Calculated properties

| Crystal | Symmetry | System | Theory | Remark | Result |
|---|---|---|---|---|---|
| Hf3TiBi2P2 | P3m1 | (11-20) surface, 9.4 Å film | r2SCAN+SOC | doubtful: it includes the strain energy of another functional's geometry | surface energy 1.48 J/m² |
| trigonal RhNi2Te6(10-10) surface | P-31m, trigonal | 17.5 Å thin film | DFT-PBEsol | - | work function 4.87 eV |
| Rb2ReI6 | Fm-3m | - | HSE12 | not the ground state | mean electron effective mass 1.05 electron masses |
| Rh4InSn6 | I-42m | (100) surface, 10.3 Å film | DFT-HSE06 | - | density of states within about 0.2 eV of the Fermi level 0.295 states/eV per atom |
| 1T-PtS2 | - | rhenium substitutional on platinum (Re_Pt), sublattice concentration 1/9 | DFT (LDA) | - | net spin moment of the cell 3 μB; largest spin moment on one atom 1.669 μB |
| ZrCo2Al | Pm-3m | - | MACE-MPA-0 (machine-learned potential) | - | longitudinal speed of sound in a polycrystal 5.666 km/s; transverse speed of sound in a polycrystal 2.713 km/s; elastic Debye temperature 377.3 K |
| cubic HfNi4Au | F-43m, cubic | neutral antisite gold on the nickel sublattice (Au_Ni), relative to the pure elements, supercell of 24 atoms | r2SCAN+rVV10 | doubtful: it includes the strain energy of another functional's geometry | formation energy 0.65 eV |
| orthorhombic La2AlSi | Amm2, orthorhombic | - | r2SCAN+SOC | - | density of states within about 0.4 eV of the Fermi level 0.797 states/eV per atom |
| rhombohedral CoAgCu5 | R3m, rhombohedral | - | EAM (force field) | without LO-TO splitting | highest zone-center phonon frequency 278 cm⁻¹ |
| tetragonal Ti3WCu2 | P4/mmm, tetragonal | palladium substitutional on copper (Pd_Cu), 12.5% Pd substitution | DFT-r2SCAN | - | density of states within about 0.4 eV of the Fermi level 1.057 states/eV per atom |
| rhombohedral ordered In0.5Al0.5Te(11-20) surface | R3m, rhombohedral | 8.1 Å thin film | DFT-r2SCAN | - | mean distance to the nearest neighbour 2.827 Å; distance between the film's outermost nuclei 7.755 Å; shortest distance between two atoms 2.640 Å |
| tetragonal V5W2Cr(100) surface | I4/mmm, tetragonal | 4.2 Å thin film | DFT-PBEsol | doubtful | density of states within about 0.2 eV of the Fermi level 1.596 states/eV per atom |
| monoclinic ordered KIrTe1.5Se0.5 | Cm, monoclinic | - | MACE-MPA-0 (machine-learned potential) | - | bulk modulus 47 GPa |
| tetragonal Hf4FeZn | P4/mmm, tetragonal | - | DFT-HSE06 | doubtful: a missing or small moment may come from starting with too little spin, or none | density of states within about 0.4 eV of the Fermi level 0.502 states/eV per atom |
| hexagonal CsMnBr3(10-10) surface | P6_3/mmc, hexagonal | 13.1 Å thin film | PBEsol+DMFT | not the ground state | largest lasting moment of a d shell in the paramagnet 4.868 μB; largest instantaneous moment of a d shell 4.881 μB |
| MgCd4S2Se3 | Cm | Cl substituting for S (next to 4 Cd), 1 in 6 | r2SCAN+D4 | doubtful | substitution energy 0.75 eV |
| monoclinic ordered Sn0.25Ge0.75Se0.25Te0.75 | Cm, monoclinic | neutral tellurium monovacancy (V_Te) (next to 4 Ge and 2 Sn), relative to the pure elements, supercell of 48 atoms | DFT (LDA) | doubtful: it includes the strain energy of another functional's geometry | formation energy 2.27 eV |
| Sc6Sn2N | Fm-3m | (111) surface, 10.3 Å film | DFT-HSE06 | - | theoretical band gap 0.00 eV |
| cubic Mg2RhAu(110) surface | Fm-3m, cubic | 6.7 Å thin film | PET-OMAD-S (machine-learned potential) | - | surface energy 1.17 J/m² |
| rhombohedral La2Ru3Ni | R-3m, rhombohedral | - | vdW-DF-C09 | doubtful: it includes the strain energy of another functional's geometry | formation energy -0.19 eV per atom |
| orthorhombic Ti3Ir | Immm, orthorhombic | - | DFT-PBEsol | - | formation energy -0.58 eV per atom |
| tetragonal Ca2Au2Zn(100) surface | P4/mbm, tetragonal | 3.7 Å thin film | PET-MAD-S 1.6 (machine-learned potential) | - | surface energy 0.88 J/m² |
| trigonal Au5CuSn6(10-10) surface | P-31m, trigonal | 6.4 Å thin film | DFT-PBEsol | - | work function 4.47 eV |
| tetragonal HfZr4Zn3 | P4/mmm, tetragonal | titanium substitutional on zirconium (Ti_Zr) (next to 4 Hf, 4 Zn and 4 Zr), sublattice concentration 1/16 | N12 | doubtful: it includes the strain energy of another functional's geometry | substitution energy 0.17 eV |
| Y6As2P3Bi | C2 | - | vdW-DF3-opt2 | doubtful: it includes the strain energy of another functional's geometry | energy of mixing from Y6As5Bi and Y6P5Bi in the C2/m structure 4.940 meV/atom |
| tetragonal Hf2Zn | I4/mmm, tetragonal | zirconium substitutional on hafnium (Zr_Hf), sublattice concentration 1/18 | DFT-r2SCAN | - | density of states within about 0.4 eV of the Fermi level 0.640 states/eV per atom |
| monoclinic ZnTiSiO5 | Cc, monoclinic | indium substitutional on zinc (In_Zn), sublattice concentration 1/4 | DFT-PBEsol | - | net spin moment of the cell 0.926 μB; largest spin moment on one atom 0.253 μB |
| hexagonal Ta2MoCrN4(11-20) surface | P-6m2, hexagonal | 4.2 Å thin film | DFT-PBEsol | - | density of states within about 0.2 eV of the Fermi level 0.649 states/eV per atom |
| AgSO4 | I-4 | (100) surface, 5.9 Å film | DFT-r2SCAN | - | surface energy 0.21 J/m² |
| trigonal Mn2Ga2Se5 | P-3m1, trigonal | sheet, 2L | DFT (LDA) | not the ground state; doubtful | spin polarisation near the Fermi level -4.93 % |
| cubic LiTl2FeF6 | Fm-3m, cubic | neutral iron monovacancy (V_Fe), relative to the pure elements, supercell of 40 atoms | DFT-HSE06 | doubtful: it includes the strain energy of another functional's geometry | formation energy 7.22 eV |
| rhombohedral Ti2GaN(11-20) surface | R3m, rhombohedral | 8.9 Å thin film | DFT-PBEsol | - | work function 3.26 eV |